{"compound": "cubic Heusler Mn3Ge", "space_group": "Fm-3m", "method": "AM05", "remark": "doubtful", "E_form [eV atom⁻¹]": -0.2}
{"compound": "Ga₅Al₃Se₈", "space_group": "P3m1", "system": "+2% biaxial strain in the (0001) plane", "method": "PBE+D3(BJ)", "average volume per atom [Å^3/atom]": 25}
{"compound": "FeZnPBr", "space_group": "Pm", "system": "+0.8% biaxial strain in the (100) plane", "method": "DFT-PBE", "average volume per atom [Å^3/atom]": 19}
{"compound": "Be3CdO4", "space_group": "Pm", "method": "DFT-PBEsol", "softest optical mode frequency at q = 0 (negative if unstable) [cm-1]": 113.8, "mean clamped-ion dielectric constant": 3.924, "orientationally averaged refractive index in the long-wavelength limit": 1.981}
{"compound": "InCl", "space_group": "Cmcm", "system": "+1.2% uniaxial strain along [010]", "method": "DFT-PBEsol", "softest optical mode frequency at q = 0 (negative if unstable) [cm-1]": 25.30}
{"compound": "Mg₂TlAlCl₈", "space_group": "Cmmm", "system": "at 1.5 GPa", "method": "PBE+D3", "electron effective mass m* [m_e]": 0.57}
{"compound": "Al₂In₂BiAs₂Sb", "space_group": "Pmm2", "method": "PET-OMAD-S (machine-learned potential)", "softest optical mode frequency at q = 0 (negative if unstable) [cm-1]": 42.29}
{"compound": "YBaCuFeO5", "space_group": "P4mm", "system": "+1.2% biaxial strain in the (001) plane", "method": "DFT-PBEsol", "average volume per atom [Å^3/atom]": 13}
{"compound": "HfZrN₂", "space_group": "P4/mmm", "system": "-1.5% uniaxial strain along [110], other dimensions held", "method": "DFT-PBE", "mean nearest-neighbor separation [angstrom]": 2.250, "minimum distance from N to its nearest neighbors [angstrom]": 2.250, "longest N–neighbour distance in the first coordination sphere [angstrom]": 2.284}
{"compound": "NbMoN₂", "space_group": "P3̄m1", "system": "-1% biaxial strain in the (0001) plane", "method": "DFT-r2SCAN", "a-axis lattice constant [angstrom]": 2.859, "cell length c [angstrom]": 5.786, "mass per unit volume [g cm⁻³]": 8.791, "mean nearest-neighbor separation [angstrom]": 2.186, "minimum distance from N to its nearest neighbors [angstrom]": 2.177, "longest N–neighbour distance in the first coordination sphere [angstrom]": 2.213}
{"compound": "W₃VS₄Te₄", "space_group": "Pm", "method": "MACE-MPA-0 (machine-learned potential)", "remark": "doubtful: it includes the strain energy of another functional's geometry", "E_form [eV atom⁻¹]": -0.4}
{"compound": "Ga₂PCl", "space_group": "P6̄m2", "method": "MACE-MPA-0 (machine-learned potential)", "remark": "doubtful: it includes the strain energy of another functional's geometry", "E_form [eV atom⁻¹]": -0.4}
{"compound": "Ge₂As₂Te₅", "space_group": "P3̄m1", "system": "+1.2% biaxial strain in the (0001) plane", "method": "DFT (LDA)", "softest optical mode frequency at q = 0 (negative if unstable) [cm-1]": -65.38}
{"compound": "ZnSiN₂", "space_group": "P3m1", "system": "at 5 GPa", "method": "DFT-PBEsol", "relative enthalpy ΔH vs. the R3m polymorph [meV per atom]": 13.78}
{"compound": "ZnCdGaAl₃O₈", "space_group": "R3m", "system": "+0.75% biaxial strain in the (0001) plane", "method": "DFT-r2SCAN", "remark": "without LO-TO splitting", "ω_max(Γ) [cm-1]": 810}
{"compound": "B2 RhAl", "space_group": "Pm-3m", "method": "DFT-r2SCAN", "N(E) within ~0.2 eV of E_F [states/eV per atom]": 0.242, "mean Fermi velocity ⟨v_F⟩ [10⁵ m/s]": 6.149, "shear modulus (VRH average) [GPa]": 105.9, "aggregate Young's modulus Y (VRH) [GPa]": 272.8, "energy relative to the P3m1 phase [meV per atom]": -753.4, "ν (Hill average)": 0.288}
{"compound": "BaCaF2Cl2", "space_group": "R3m", "method": "SevenNet-l3i5 (machine-learned potential)", "E_form [eV atom⁻¹]": -3.1}
{"compound": "CoCuAl2", "space_group": "P4/mmm", "system": "at 10 GPa", "method": "DFT-PBEsol", "ΔV/V_0 [%]": -5.467}
{"compound": "cubic GaAs", "method": "GW (G₀W₀@PBE)", "calculated bandgap [eV]": 0.6, "lab value": "band gap = 1.43 eV (sphalerite, at Γ)"}
{"compound": "AuGa₂", "space_group": "Fm3̄m", "method": "r²SCAN+D3(BJ)", "bulk modulus K [GPa]": 90}
{"compound": "PdPt₃", "space_group": "Pm3̄m", "method": "DFT-PBE", "N(E) within ~0.2 eV of E_F [states/eV per atom]": 1.867, "mean Fermi velocity ⟨v_F⟩ [10⁵ m/s]": 2.921, "shear modulus (VRH average) [GPa]": 59.68, "aggregate Young's modulus Y (VRH) [GPa]": 164.8, "c11 [GPa]": 287.1, "c12 [GPa]": 202.9}
{"compound": "In₄GaBSb₆", "space_group": "Cm", "method": "PET-OMAD-S (machine-learned potential)", "remark": "without LO-TO splitting", "ω_max(Γ) [cm-1]": 477}
{"compound": "Pb₆S₅Se", "space_group": "P3̄m1", "method": "DFT (LDA)", "remark": "doubtful: it includes the strain energy of another functional's geometry", "E_form [eV atom⁻¹]": -0.6}
{"compound": "Ta6PbSn", "space_group": "Pm-3", "method": "PET-OMAD-S (machine-learned potential)", "softest optical mode frequency at q = 0 (negative if unstable) [cm-1]": 66.04}